Li2ThTe3 (C2/m) / r²SCAN+rVV10 / electron mass (at 2° from [101]) 0.43 m_e / electron mass (along b) 0.49 m_e / electron mass (at 3° from [10−1]) 1.3 m_e
Rb2YOsO6 (Fm-3m, #225) / DFT-HSE06 / sizes of the largest moments within atomic spheres (Os) 0.42 μB
LaYGa2 (Amm2, #38) / DFT-r2SCAN / shear modulus 35.1 GPa / Young's modulus 87.5 GPa / Poisson ratio 0.25 / density 5.82 g/cm³ / hydrostatic bulk modulus 57.7 GPa / universal anisotropy index 0.48
chalcopyrite ZnGeSb2 / DFT-HSE06 / computed band gap 0.6 eV
Tl8PaSe6 (R-3) / r²SCAN+rVV10 / distance to the next valence band of its spin 1.11 eV / distance to the valence top of the other spin 1.11 eV
SrMgIn11 (C2/m, #12) / DFT-r2SCAN / field gradient Vzz (Sr) 2.09 ×10²¹ V/m² / field gradient's asymmetry (Sr) 0.36 / quadrupole coupling size (Sr) 15.4 MHz / highest NQR line (Sr) 2.55 MHz / field gradient Vzz (Mg) 0.69 ×10²¹ V/m² / field gradient's asymmetry (Mg) 0.39
Ta6Mo5Co (Immm, #71) / DFT-r2SCAN / log moment slope with log volume 2.78 / hydrostatic bulk modulus 232 GPa
CsReCl4 (Ama2, #40) / r²SCAN+rVV10 / bulk over shear modulus 2.47 / longitudinal sound speed 2.49 km/s / transverse sound speed 1.28 km/s / mean sound speed 1.43 km/s / Debye temperature 139 K / minimum lattice thermal conductivity 0.30 W/(m K)